We ran r2SCAN+rVV10 on a 4-layer GaS stack with AbbA BccB AbbA BaaB stacking (registry given bottom first, anions in caps) and found that its out-of-plane distance between the interfacial atomic planes of layers 1 and 2 from the bottom is 3.182 Å, its out-of-plane distance between the interfacial atomic planes of layers 2 and 3 from the bottom is 3.176 Å and its out-of-plane distance between the interfacial atomic planes of layers 3 and 4 from the bottom is 3.207 Å.
When In randomly substituted for Rh in Rh [Fm-3m] (N_defects/N_sites = 2.9/100) is calculated with DFT (PBEsol), the smallest nearest-neighbour separation between indium atoms is 2.83 Å, the minimum interatomic distance r_min for In-Rh pairs is 2.66 Å and the smallest nearest-neighbour separation between rhodium atoms is 2.60 Å.
When a hydroxyl's O at interstitial H (charge -1; with two electrons trapped on metals) in amorphous phase of In-Ga-Zn-O with 3:2:1 cation stoichiometry is calculated with r2SCAN ΔSCF (remark: a learned potential made the glass; without the cell's charged background, about 0.2 eV higher per unit of positive charge; most sites may ionize in a larger cell; some sites aren't minima in HSE06; some sites include a lasting rearrangement of the glass; most sites are probably less stable than at charge +1), the mean O 1s binding-energy shift of the 6 sites coordinated by 1 In and 1 Ga, referenced to the mean for O in the defect-free film is 1.42 eV and the O 1s core-level shift (CLS) averaged over the 3 sites with 1 In, 1 Ga and 1 Zn as bonded neighbours, referenced to the mean O binding energy in the defect-free film is 0.71 eV.
We ran r2SCAN meta-GGA on an ordered alloy with Ru on 1 of 16 Cu sites in Cu [Fm-3m] (neutral Cu15Ru cell of symmetry Im-3m, in tension along [110], other stresses relaxed) (remark: run without spin, though a magnetic state lies lower at the highest stress) and found that its lateral strain in the [001] direction at 1% elongation is -0.9 %, its lateral strain in the [001] direction at 2.5% elongation is -2.2 %, its lateral strain in the [001] direction at 5% elongation is -4.7 %, its lateral strain in the [001] direction at 6.2% elongation is -6.2 %, its lateral strain in the [001] direction at 6.8% elongation is -6.8 % and its lateral strain in the [001] direction at 7.5% elongation is -7.7 %.
When the band of the rock of CH3 bonded to C (mixed with the symmetric N-C stretch of CH bonded to two C and N; the 5th highest in wavenumber of 8 such; one mode per cell) at the reacting site after the step SiH3(NiPr2) → SiH3* + NiPr2* on bare (110)-oriented Mo (in-plane cell area of 1.1 nm²) is calculated with rev-vdW-DF2 (remark: not checked against measurements; the product may have lower forms), the out-of-plane IR intensity per cell is 1.7 km/mol.
We ran r2SCAN+rVV10 on γ-InSe:Zn (R3m) with 6.25% of In replaced by Zn (1.1 × 10^21 cm^-3) (bulk layered crystal, periodic array of neutral dopants, site beside 3 Se and 1 In (in its layer's lower half, along z), at the undoped r2SCAN+rVV10 lattice, site symmetry 3m) (remark: not checked against measurements; another form is close in energy, and other methods may prefer it) and found that its mean lattice strain Δa/a on cell relaxation is -0.571 %, its Δc/c upon cell relaxation is -2.006 %, its in-plane lattice strain (⊥ c) on relaxing the cell is 0.147 %, its linear lattice strain per unit dopant concentration is -5.38 Å³ and its theoretical E_g(strained) − E_g(unstrained) for the dopant-induced lattice strain alone is -0.131 eV.
We ran rev-vdW-DF2 on the reaction Zr(N(CH3)2)3Cp(g) + 2 SiHCl3(g) + 3 H2(g) → ZrSi2(s) + 3 CH3NCH2(g) + 5/2 C2H4(g) + 6 HCl(g) (remark: this method missed its lab check, putting depositions too far uphill) and found that its ΔE_elec of reaction is 8.46 eV, its reaction free energy at 200 °C with each gas at 1 bar is 4.13 eV, its reaction free energy at 300 °C with each gas at 1 bar is 3.28 eV and its reaction free energy at 400 °C with each gas at 1 bar is 2.43 eV.
We ran RPBE//r2SCAN+rVV10 on the etch step (*NH)SiF3 + HF(g) → *NH2 + SiF4(g) (HF breaking the last Si-N back bond) on α-cristobalite SiO2(101) surface with 4.9 single silanols/nm² (simulation cell of 1.63 nm²) (remark: r2SCAN+rVV10 missed its lab check on barriers; the reference surface relaxed to a lower form; the saddle covers only part of the step) and found that its activation energy from the adsorbed state is 0.80 eV, its transition-state energy relative to the separated reactants is 0.57 eV and its reverse activation energy relative to the adsorbed products is 1.01 eV.
When a Cl atom (bonded to P) of intact adsorbed PCl3 on bare Ru(0001) (coverage 0.99 per nm²) is calculated with RPBE ΔSCF on r2SCAN+rVV10 geometries (remark: its lab check passed, but had no case like this; at best metastable, as a reacted form is lower), the Cl 2p3/2 core-level binding energy (CLBE, Fermi-level reference, aligned to one measured peak) is 199.04 eV.
We ran ωB97M-V/SMD//B3LYP-D4 on oxidation of the Si-H bond of Si(OSiH3)2(SiH3)-H by H2O2 in aqueous NH3-containing solution, Si(OSiH3)2(SiH3)-H modelling native SiOx on Si (stepwise oxidation mechanism, with 3 additional explicit waters, etchant as a preformed complex at 1 M) (remark: this method missed its lab check) and found that its ΔG of the reactant complex vs. separated reactants (25 °C) is 33.1 kJ mol⁻¹, its free energy of TS1 (Si–O formation with H transfer) relative to the isolated reactants at 25 °C is 39.1 kJ mol⁻¹, its ΔG of the adduct intermediate with respect to the separate reactants at 25 °C is 22.2 kJ mol⁻¹ and its G(product complex) − G(separated reactants) at 25 °C is -434.5 kJ mol⁻¹.
We ran HSE06 hybrid DFT on the manganese-fluorine pair (Mn_Ga–F_i) in Ga1 N1 (charge -1, spin 2, about Cs symmetry, nucleus: Ga with 4 N at 1.89 to 1.96 Å, 3.22 Å from the atom with the most spin, mean of 2 alike) (remark: the isotropic part lacks core polarization) and found that its isotropic hyperfine parameter a(⁶⁹Ga) is 9.28 MHz and its axial hyperfine coupling constant b of ⁶⁹Ga (with A∥ = a + 2b) is 0.68 MHz.
When magnesium incorporated on the tantalum sublattice (Mg_Ta) in N1 Ta2 [P-31m] is calculated with RPBE on r2SCAN geometries (remark: not checked against measurements), the heat of solution of magnesium (references: bulk Mg and bulk Ta) is 1.01 eV.